Computed values

Task: estimate the ωB97M-V//ωB97X-D3(BJ) result for the reaction of Ta(CH3)2(OH)Cl2 with H2O to form Ta(CH3)(OH)2Cl2 and CH4 in the gas phase (remark: this method missed its lab check on activation energies).
Answer: activation enthalpy at 298 K (from separated reactants, singlet path) 28.1 kJ/mol

Q: What does PBEsol + Landauer transport give for the contact between (111)-oriented fcc Ir and (010)-oriented FeB-type TiSi (layers listed bottom to top, 15:3 commensurate supercell, up to 1.3% strain, close-packed directions misaligned by 8° between successive crystals) (remark: the same calculation in r2SCAN missed its lab check on sharp joins of pure metals; an idealized interface)?
A: The specific resistance is 4.25 fΩ m², the mean electron reflection probability (incident from the lower Ir) is 91.9 %, the mean electron reflection probability (incident from the upper TiSi) is 40.4 % and the Landauer conductance per area is 0.1554 ×10¹⁵ S/m².

Task: estimate the transition-state theory on ωB97M-V//r²SCAN+rVV10 result for the reaction O-H* + Mn(EtCp)2 → O-Mn(EtCp)* + EtCpH (first ligand exchange) on hydroxylated HfO2 (monoclinic) (-111), 2.3 terminal + 2.3 bridging OH/nm^2 (1.31 nm² slab cell) (remark: r2SCAN+rVV10 missed its lab check on barriers; a lower path may exist; crowded by its periodic images).
Answer: log10 of the rate constant of crossing the barrier in s⁻¹ (from the adsorbed state, 100 °C) 3.9, log10 of the rate constant of crossing the barrier in s⁻¹ (from the adsorbed state, 200 °C) 5.9, log10 of the rate constant of crossing the barrier in s⁻¹ (from the adsorbed state, 300 °C) 7.2 and log10 of the rate constant of crossing the barrier in s⁻¹ (from the adsorbed state, 400 °C) 8.1

Q: What does RPBE//rev-vdW-DF2 give for the reaction MoCp(CO)2(NO)* → Mo(CO)2(NO)* + (Cp)* on Mo(110) precovered with 6.8 O per nm² (simulation cell of 1.75 nm² in the surface plane) (remark: DFT didn't follow the whole path; the saddle is mainly another motion than the bond's breaking; the clean surface's value is doubtful)?
A: The energy of the transition state less that on the clean surface, both relative to the gas is 1.84 eV.

Q: What does optB88-vdW//rev-vdW-DF2 give for the elementary step Hf(CH3)* → Hf(CH2)* + H* at the Hf/N-terminated (100) surface of HfN (remark: the same calculation in rev-vdW-DF2 missed its lab check; the barrier may be too low, as DFT didn't follow the whole path)?
A: The activation barrier from the adsorbed reactant is 0.59 eV.

Q: What does HSE06 give for the As_Te–Cl_Te complex in zinc blende CdTe in F-43m, No. 216 (lowest-energy configuration for each charge state) (remark: not checked against measurements)?
A: The relaxation volume (charge 0) is -12.7 Å³, the slope of the formation energy with tensile biaxial strain in the (001) plane (charge 0, minimum over orientations) is 21 meV/%, the slope of the formation energy with tensile biaxial strain in the (001) plane (charge 0, maximum over orientations) is 23 meV/%, the slope of the formation energy with tensile strain under uniaxial stress along [110] (charge 0, minimum over orientations) is 0 meV/% and the slope of the formation energy with tensile strain under uniaxial stress along [110] (charge 0, maximum over orientations) is 20 meV/%.

Task: estimate the r²SCAN with half a core hole result for an O atom (neighbours Ga at 1.90 Å (which has 4 O), In at 2.09 Å (5 O), In at 2.22 Å (6 O), In at 2.43 Å (6 O); 2.0 Å from the defect) at an O vacancy (charge +2; the missing O was bonded to 2 In and 1 Ga; nearest metals Ga at 1.7 Å, In at 2.1 Å, In at 2.3 Å, In at 3.2 Å and Ga at 3.3 Å) in non-crystalline In–Ga–Zn oxide with [In]:[Ga]:[Zn] = 3:1:1 (remark: such values missed their lab check; a learned potential made the glass).
Answer: shift of the onset of the O K-edge absorption (relative to the same atom without the defect) 0.71 eV and shift of the centroid of the O K-edge absorption (relative to the same atom without the defect) 0.04 eV

Q: What does RPBE//rev-vdW-DF2 give for the IrO(a) → Ir(a) + O(a) dissociation step on the Ir(100) facet (remark: a much lower path may exist)?
A: The activation barrier from the adsorbed reactant is 2.00 eV.

Task: estimate the HSE06 on r²SCAN geometries result for a Ga atom (bonded to 5 O at 1.88 to 2.06 Å) in non-crystalline In–Ga–Zn oxide with [In]:[Ga]:[Zn] = 2:1:2 (quenched sample no. 7, free of defects) (remark: such values missed their lab check; a learned potential made the glass).
Answer: quadrupole coupling C_Q of ⁷¹Ga -17.6 MHz

Q: What does PBEsol on rescaled r²SCAN geometries give for Ar trapped at a vacancy of Ti in TiSi in Pnma (Ar next to 7 Si and 4 Ti) (remark: not checked against measurements; the small cell strains the interstitial, raising its energy)?
A: The binding energy of interstitial Ar to the vacancy (positive if they attract, without zero-point energy) is 4.43 eV and the binding energy of interstitial Ar to the vacancy (positive if they attract, with zero-point energy from r2SCAN) is 4.44 eV.

Task: estimate the HSE06 ΔSCF on r²SCAN+rVV10 geometries result for a surface O atom (bonded to Ga, and to Ta of the adsorbate; level with the adsorbate-free surface's top heavy atom) beside reacted TaCl5 (split into Cl4Ta (on Ga and O) and Cl (on Ga)) on bare β-Ga2O3(010) (coverage 0.73 per nm²) (remark: its lab check passed, but had no case like this; the surface is metastable, as it has a lower form; other products may be lower).
Answer: core-level O 1s binding energy (from the vacuum level of the adsorbate-free surface, calibrated to one measured line) 536.52 eV and core-level O 1s binding-energy shift (relative to the substrate's own line) 0.22 eV

Q: What does HSE06 on r²SCAN+rVV10 geometries give for ZB Al0.67Sc0.33N:Hf,C (2.08% of cations replaced by Hf, 2.08% of anions by C) (fully relaxed, single Al31Sc16HfCN47 SQS) (remark: this method missed its lab check)?
A: The calculated band gap (counting any defect levels) is 3.11 eV.